YPdSi2 in Cmcm, No. 63; r²SCAN; states at the Fermi level 0.31 per eV per atom
Ca5Rh2Bi in I4/mcm, No. 140; r²SCAN; states at the Fermi level 0.45 per eV per atom
NpB4 (neptunium tetraboride) in P4/mbm, No. 127; r²SCAN; states at the Fermi level 0.21 per eV per atom
La4Mg3Pd in P4/mmm, No. 123; r²SCAN; states at the Fermi level 0.87 per eV per atom
PaRu3Ga2 in P-3m1; r²SCAN; states at the Fermi level 0.36 per eV per atom
HfRuPtCu in Pmmm, No. 47; r²SCAN; states at the Fermi level 0.76 per eV per atom
LaAg in Pnma; r²SCAN; states at the Fermi level 0.62 per eV per atom
MnPd3Sb in P4/mmm, No. 123; r²SCAN; states at the Fermi level 0.63 per eV per atom
La5Si2 in C2/c, No. 15; r²SCAN; states at the Fermi level 0.96 per eV per atom
ScMoB4 in Immm, No. 71; r²SCAN; states at the Fermi level 0.31 per eV per atom
AgCu4F8 in C2/m, No. 12; r²SCAN+U; states at the Fermi level 0.90 per eV per atom
Pd7InBi2As2 in C2/m; r²SCAN; states at the Fermi level 0.42 per eV per atom
Pd2Pt3Ga in C2/m, No. 12; r²SCAN; states at the Fermi level 0.98 per eV per atom
La2Ru2I in P63/mmc, No. 194; r²SCAN+rVV10; states at the Fermi level 0.31 per eV per atom
Ir2Te3 in R-3c; r²SCAN; states at the Fermi level 0.053 per eV per atom
Hf5MoRu4 in P4/mmm, No. 123; r²SCAN; states at the Fermi level 0.42 per eV per atom